Computed values

| Formula | Space group | System | Functional | Remark | Result |
|---|---|---|---|---|---|
| Rh(CH3C(CH2)CH3)(PF3)2(ad) → Rh(PF3)2(ad) + CH3C(CH2)CH3(ad) on RhAl(110) (Al/Rh termination) | - | - | optB88-vdW//rev-vdW-DF2 | this method puts whole depositions too far uphill; a bond is so stretched that an adsorbate may be little more than its pieces | reaction energy (each species adsorbed separately) -0.42 eV |
| zb-Al0.83Sc0.17N:Gd with Gd on 8.33% of cation sites | - | fully relaxed Al36Sc8Gd4N48 supercell, one special quasi-random structure | r2SCAN+rVV10 | - | volume per cation site 23.16 Å³ |
| gas-phase dissociative electron attachment e⁻ + InMe(SiH3) → In(SiH3) + CH3⁻ | - | - | PBE0-D3(BJ)//ωB97X-D3(BJ) | not checked against measurements | thermochemical threshold energy at 0 K 1.34 eV |
| In-Ga-Zn oxide (amorphous, 5:1:3 metal atomic ratio) | - | O atom (bonded to 3 In and 1 Zn at 1.94 to 2.22 Å), quenched sample no. 3, free of defects | r2SCAN with semicore states | such values missed their lab check; a learned potential made the glass | quadrupole coupling C_Q of ¹⁷O 2.76 MHz |
| amorphous Ga-Zn oxide (Ga:Zn = 1:5) | - | Zn atom (neighbours O at 1.88, 1.96, 2.09 and 2.15 Å; nearest metal Zn at 2.66 Å; 4.24 Å from the defect) at interstitial H (charge 0; as H on metal; nearest metals Zn at 1.7 Å, Zn at 1.8 Å, Zn at 2.4 Å, Zn at 2.7 Å and Zn at 3.4 Å) | r2SCAN | a learned potential made the glass; the structure isn't a minimum in HSE06; this form is never the stable one in HSE06 | net s spin on the atom (in its PAW sphere) -0.002 electrons; net p spin on the atom (in its PAW sphere) 0.003 electrons; net d spin on the atom (in its PAW sphere) 0.009 electrons |
| gas-phase ion-pair process e⁻ + B(NH2)3 → B(NH2)2⁺ + NH2⁻ + e⁻ | - | - | B2GP-PLYP-D3(BJ)//ωB97X-D3(BJ) | not checked against measurements | thermochemical threshold energy at 0 K 10.42 eV |
| β-ZrF4(100) bearing one additional ZrF4 unit | - | reaction Zr* + 4 F* + 2 Al(CH3)3(g) → ZrF2(CH3)2(g) + 2 AlF(CH3)2(g) at the added Zr atom (originally bonded to 6 F), 1.54 nm² surface cell | r2SCAN+rVV10 | this method missed its lab check on which materials etch | overall reaction energy per atom removed 2.57 eV |
| amorphous-phase Cu65P35 | - | quenched from the melt | PBEsol | a learned potential made the glass | typical distance from P to the nearest P 2.24 Å; typical distance from P to the nearest Cu 2.24 Å; typical distance from Cu to the nearest Cu 2.50 Å |
| F⁻-promoted hydrolytic cleavage of the Si–N bond of Si(OH)3-NH2 (a cluster representing silicon nitride) in water | - | 1 M etchant, 3 more waters treated explicitly, associative channel, distinct from the lowest-lying path found | PBE0-D3(BJ)/SMD//B3LYP-D4 | this method missed its lab check; ωB97M-V's Si-N barriers are far below those from measured etch rates | Gibbs energy barrier at 25 °C (largest rise from the reactants or any minimum reached first) 50.6 kJ/mol |
| gaseous SbI2 | - | name: antimony diiodide | ωB97M-V//ωB97X-D3(BJ) | not checked against measurements; a ground state's spin is unsure; probably a little low, as the bonds to iodine come out too short | anion vertical detachment energy 3.60 eV |
| decomposition of chemisorbed or physisorbed CCHN to surface-bound CHC and N on Al/Ni-terminated NiAl(110) | - | - | harmonic transition-state theory on RPBE//rev-vdW-DF2 | - | log10 of the forward rate constant in s⁻¹ (200 °C) 0.0; log10 of the forward rate constant in s⁻¹ (300 °C) 2.4; log10 of the forward rate constant in s⁻¹ (400 °C) 4.1; log10 of the backward rate constant in s⁻¹ (300 °C, per site at unit coverages) 2.0 |
| gas-phase OH elimination from MnO(OH)2⁻ yielding MnO(OH)⁻ | - | - | ωB97M-V//ωB97X-D3(BJ) | not checked against measurements; the double hybrid and the other functionals disagree | dissociation energy at 0 K 3.54 eV |
| Ir(111)-(2×2)-O (θ = 1/4, fcc sites) | - | C atom (bonded to H, C and N, and to Ir of the surface) of intact adsorbed pyrrole, at a coverage of 0.98/nm² | r2SCAN ΔSCF on r2SCAN+rVV10 geometries | its lab check passed, but had no case like this; a bond of the surface opens | core-level C 1s binding energy (from the Fermi level, calibrated to one measured line) 285.08 eV |
| Co(CO)3(NO) on the Co/Si-terminated (100) surface of CoSi | - | - | optB88-vdW//rev-vdW-DF2 | the same calculation in rev-vdW-DF2 missed its lab check on binding energies; a pose with a barely broken bond is lower; some starts fell apart, so it may be short-lived | harmonic free energy of adsorption at 10 Pa (200 °C) -0.46 eV; harmonic free energy of adsorption at 10 Pa (300 °C) -0.16 eV; harmonic free energy of adsorption at 10 Pa (400 °C) 0.14 eV |
| the reaction SiClF* → SiCl* + F* on Si-terminated C49-TiSi2(021) (axes a < c < b) | - | - | harmonic transition-state theory on rev-vdW-DF2 | this method missed its lab check on barriers | log10 of the forward rate constant in s⁻¹ (200 °C) 4.0; log10 of the forward rate constant in s⁻¹ (300 °C) 5.6; log10 of the forward rate constant in s⁻¹ (400 °C) 6.6; log10 of the backward rate constant in s⁻¹ (300 °C, per site at unit coverages) 3.8 |
| MAX-phase CGeTi2 | - | DFT-r2SCAN optimised crystal structure | LAK | - | mean Fermi velocity 5.83 ×10⁵ m/s |
| amorphous In-Ga-Zn oxide (In:Ga:Zn = 1:3:2) | - | Zn atom (bonded to 4 O; 3.60 Å from the defect) (the lower in coupling of 2 such) at an O vacancy (charge +2; the missing O was bonded to 2 In and 1 Zn; nearest metals In at 2.2 Å, In at 2.5 Å, Zn at 2.7 Å, Ga at 3.4 Å and Ga at 3.5 Å) | r2SCAN | such values missed their lab check; a learned potential made the glass; includes a lasting rearrangement of the glass | quadrupole coupling C_Q of ⁶⁷Zn 20.8 MHz; field-gradient asymmetry η 0.72 |
| zinc-blende AsGa | #216 | tantalum dopant on a gallium site (TaGa), charge state 0, 2 unpaired spins, defect concentration 1e20 cm⁻³, at 300 K in the relaxation time approximation | PBEsol (partly with r2SCAN force constants) + T-matrix and Boltzmann transport | the same calculation in r2SCAN missed its lab check; leaves out scattering by the defect's spin or reorientation; from a small supercell, whose images affect the defect strongly | phonon frequency (below which 50% of the heat is carried) 1.3 THz; phonon mean free path (below which 50% of the heat is carried) 150 nm |
| gaseous (2,4-dimethylpentadienyl)(ethylcyclopentadienyl)ruthenium (Ru(EtCp)(dmpd)) | - | C atom (bonded to 3 H and C; C-C 1.52 Å), isolated molecular species | PBEsol ΔSCF on r2SCAN+rVV10 geometries | its lab check passed, but lacked some of these elements | core-level C 1s binding energy (from the vacuum level, calibrated to one measured line) 290.24 eV; core-level C 1s binding-energy shift (relative to C bonded to 4 H in gaseous CH4) -0.60 eV |
| Ti(N(CH3)2)3Cp adsorbed on Al-terminated Al3Ti(110) | - | - | rev-vdW-DF2 | - | shortest bond from adsorbate N to surface Al 2.10 Å; longest Ti-N bond length within the adsorbate 2.22 Å; longest C-N bond length within the adsorbate 1.49 Å; longest Ti-C bond length within the adsorbate 2.41 Å; longest C-C bond length within the adsorbate 1.42 Å |
| Al-Nb compound Al₃Nb | I4/mmm | Cl atom occupying an Al lattice site, 4d Wyckoff site of Al, TiAl3 structure type, Pearson symbol tI8 | r2SCAN | - | relaxation volume (256-site supercell) 6.8 Å³; distance from the defect atom to the nearest Nb atom 2.53 Å; displacement of the Cl defect atom from the center of its site 0.48 Å; Bader charge of the Cl defect atom -0.97 e |
| diamond cubic Si | #227 | substitutional manganese dopant (MnSi), M_tot = 3 μ_B at q = 0, M_tot = 4 μ_B at q = -1 | HSE06 + one-dimensional multiphonon theory | may be a broken-symmetry spin state; from an extrapolated curve; other routes probably dominate; such values missed their lab check badly, and real capture can be far faster | direct multiphonon capture cross-section at 300 K (electron capture at charge 0) 4.8e-21 cm²; direct multiphonon capture cross-section at 150 K (electron capture at charge 0) 4.1e-23 cm²; direct multiphonon capture cross-section at 450 K (electron capture at charge 0) 8.6e-20 cm²; direct multiphonon capture coefficient at 300 K (electron capture at charge 0) 1e-13 cm³/s; activation energy of the capture cross-section near 300 K (electron capture at charge 0) 0.19 eV; direct multiphonon capture cross-section at 300 K (hole capture at charge -1) 2.6e-21 cm² |
| F-adsorbed hcp Ru(0001) surface with one F adatom per surface cell | - | slab supercell with a 101 Å² surface area per side | PBEsol + Boltzmann transport | the same calculation in r2SCAN missed its lab check | diffuseness 1 - p of electron scattering (share of drift momentum lost, 0 if specular) 0.150; added resistivity times thickness per surface of a thick film 1.08 μΩ cm nm; diffuse-scattering cross-section per defect 11.8 Å²; rise in resistivity times thickness over the clean surface's, scaled to one defect per nm² 0.84 μΩ cm nm |
| the gas-phase dissociative electron attachment e⁻ + InH3(py) → InH2(py)⁻ (as loosely held pieces) + H | - | py: pyridine | CCSD(T)//ωB97X-D3(BJ) | not checked against measurements | thermochemical threshold energy at 0 K 2.08 eV |